| formula | symmetry | case | method | remark | result |
|---|---|---|---|---|---|
| InY$_{2}$CaS | P4/mmm, #123 | on the lattice of CaLa2InS | MS0 | - | density of states within about 0.2 eV of the Fermi level 0.561 states/eV per atom |
| CaCd2Ag2 | I4/mmm | - | HSE06 | - | density of states within about 0.2 eV of the Fermi level 0.400 states/eV per atom |
| CdAgZr$_{2}$ | P4/mmm, #123 | - | rev-vdW-DF2 | - | density of states within about 0.2 eV of the Fermi level 0.988 states/eV per atom; mean Fermi velocity 4.036 10⁵ m/s |
| In$_{3}$Pd$_{2}$ | P-3m1, #164 | - | HSE06 | - | density of states within about 0.2 eV of the Fermi level 0.234 states/eV per atom |
| CuSc$_{3}$Mg$_{2}$ | P4/mmm, #123 | - | r2SCAN | - | density of states within about 0.2 eV of the Fermi level 0.783 states/eV per atom; Drude plasma energy (mean over directions) 3.517 eV; Drude plasma energy (in the basal plane) 3.925 eV; Drude plasma energy (along c) 2.510 eV; resistivity times mean free path, ρλ (mean over directions) 16.80 10⁻¹⁶ Ω m²; resistivity times mean free path, ρλ (in the basal plane) 14.40 10⁻¹⁶ Ω m² |
| PdZr$_{2}$Sb$_{3}$ | P-4m2, #115 | +1.5% biaxial strain in the (001) plane | HSE06 | - | density of states within about 0.2 eV of the Fermi level 0.405 states/eV per atom; energy relative to the unstrained cell 5.740 meV/atom; mean in-plane stress, positive in tension 2.604 GPa |
| GaZnCa | P6$_{3}$/mmc, #194 | at 0.5 GPa | LDA | - | density of states within about 0.2 eV of the Fermi level 0.409 states/eV per atom |
| beta-TiBr3 | P63/mcm | - | LDA | doubtful: the average over energy may be far from the value at the Fermi level itself, and can even change the other way | density of states within about 0.2 eV of the Fermi level 1.408 states/eV per atom |